HSE06 hybrid DFT gives CsRbAuCl in R3m a calculated E_g (direct) of 3.63 eV, a calculated fundamental gap including spin–orbit effects of 3.28 eV and a calculated min. direct gap (incl. SOC) of 3.58 eV.
HSE06 hybrid DFT gives calcite-type aluminium orthoborate a calculated E_g (direct) of 8.06 eV and a calculated fundamental gap including spin–orbit effects of 7.93 eV.
HSE06 hybrid DFT gives K2BaSiTe4 in I-42m a calculated E_g (direct) of 1.81 eV, a calculated fundamental gap including spin–orbit effects of 1.75 eV and a calculated min. direct gap (incl. SOC) of 1.75 eV.
HSE06 hybrid DFT predicts that Li2ZnSiO4 (lithium zinc orthosilicate) in P21/c has a calculated E_g (direct) of 5.85 eV and a calculated fundamental gap including spin–orbit effects of 5.84 eV.
HSE06 hybrid DFT gives RbInW2O8 in P-3m1 a calculated E_g (direct) of 6.35 eV, a calculated fundamental gap including spin–orbit effects of 6.30 eV and a calculated min. direct gap (incl. SOC) of 6.33 eV.
HSE06 hybrid DFT gives AgNi(SO4)2 in C2/m a calculated E_g (direct) of 1.49 eV.
HSE06 hybrid DFT gives TlBS3 in P21/c a calculated E_g (direct) of 2.80 eV, a calculated fundamental gap including spin–orbit effects of 2.46 eV and a calculated min. direct gap (incl. SOC) of 2.68 eV.
GW (G0W0 from r2SCAN) gives CdSiAsP in I212121 a calculated E_g (direct) of 1.97 eV, a VBM quasiparticle weight Z of 0.77, a CBM quasiparticle weight Z of 0.79, a calculated fundamental gap including spin–orbit effects of 1.95 eV and a calculated min. direct gap (incl. SOC) of 1.95 eV.
HSE06 hybrid DFT predicts that Sr2YWO6 in P21/c has a calculated E_g (direct) of 1.19 eV.
HSE06 hybrid DFT gives Na2CdIrCl8 in P2/m a calculated E_g (direct) of 1.28 eV.
HSE06 hybrid DFT gives Ba4OS3 in Pmm2 a calculated E_g (direct) of 3.09 eV and a calculated fundamental gap including spin–orbit effects of 3.08 eV.
HSE06 hybrid DFT predicts that FrCmTe4 in P4/nbm has a calculated E_g (direct) of 0.99 eV and a calculated fundamental gap including spin–orbit effects of 0.74 eV.